Calculated properties

orthorhombic TiTa2W3 (space group Cmm2, orthorhombic) / r2SCAN meta-GGA / ΔH_f: 0.00 eV atom⁻¹
C2HgN2Se2 (space group P21/c) / PET-MAD-S 1.6+D3(BJ) (machine-learned potential) / ΔH_f: 0.33 eV atom⁻¹
tetragonal Ge13C (space group I-4m2, tetragonal) / HSE06 hybrid DFT / ΔH_f: 0.21 eV atom⁻¹
tetragonal ScRh2PtB (space group P4/mmm, tetragonal) / WC / ΔH_f: -0.82 eV atom⁻¹
Li2NaInCl6 (space group R3) / rSCAN (remark: doubtful: it includes the strain energy of another functional's geometry) / ΔH_f: -1.78 eV atom⁻¹
rhombohedral Sc4Zn3Ga (space group R-3m, rhombohedral) / BLYP (remark: doubtful: it includes the strain energy of another functional's geometry) / ΔH_f: -0.43 eV atom⁻¹
InFeBr6 (space group P-1) / r2SCAN meta-GGA / ΔH_f: -0.90 eV atom⁻¹
monoclinic CdHg3Te3Se (space group Cm, monoclinic) / DFT-LDA / ΔH_f: -0.22 eV atom⁻¹
chalcopyrite silver indium selenide / DFT-LDA (remark: doubtful: it includes the strain energy of another functional's geometry) / ΔH_f: -0.33 eV atom⁻¹; vs measured: formation enthalpy = -0.6265 eV/atom
tetragonal CaPb2SnTe4 (space group P4/mmm, tetragonal) / r2SCAN+rVV10 / ΔH_f: -0.78 eV atom⁻¹
Sr2Tl3GaP4 (space group Cm) / r2SCAN meta-GGA / ΔH_f: -0.55 eV atom⁻¹
tetragonal Ni5Cu (space group P4/mmm, tetragonal) / DFT-LDA (remark: doubtful: it includes the strain energy of another functional's geometry) / ΔH_f: 0.03 eV atom⁻¹
tetragonal HfCo2Cu (space group P4/mmm, tetragonal) / optPBE-vdW / ΔH_f: -0.23 eV atom⁻¹
A15-type V3Ge / HSE06 hybrid DFT / ΔH_f: -0.44 eV atom⁻¹; vs measured: formation enthalpy = -141.2 kJ/mol (cubic, 298 K)
tetragonal LaPtGe2Si (space group I4mm, tetragonal) / MS0 (remark: doubtful: it includes the strain energy of another functional's geometry) / ΔH_f: -0.81 eV atom⁻¹
CdHg3Te4 (space group Amm2) / HSE06 hybrid DFT / ΔH_f: -0.32 eV atom⁻¹
AgAsN2 (space group I-42d) / RPA@r2SCAN / ΔH_f: 0.50 eV atom⁻¹
Pt2AgB (space group P-3m1) / DFT (PBEsol) / ΔH_f: -0.10 eV atom⁻¹
rhombohedral Ag2In (space group R3m, rhombohedral) / r2SCAN meta-GGA / ΔH_f: 0.03 eV atom⁻¹
tetragonal Ti3AlN (space group P4/mbm, tetragonal) / DFT-LDA (remark: doubtful: it includes the strain energy of another functional's geometry) / ΔH_f: -1.16 eV atom⁻¹
tetragonal Au3InSb2 (space group I4/mmm, tetragonal) / r2SCAN+D4 (remark: doubtful: it includes the strain energy of another functional's geometry) / ΔH_f: -0.10 eV atom⁻¹
monoclinic Sc4SiSeS2 (space group P2/m, monoclinic) / MS-PBEl (remark: doubtful: it includes the strain energy of another functional's geometry) / ΔH_f: -1.54 eV atom⁻¹
tetragonal Hf3Zn2Ga (space group P4/mmm, tetragonal) / PET-OMat-S (machine-learned potential) / ΔH_f: -0.24 eV atom⁻¹
rhombohedral In4BNP4 (space group R3m, rhombohedral) / r2SCAN meta-GGA / ΔH_f: -0.01 eV atom⁻¹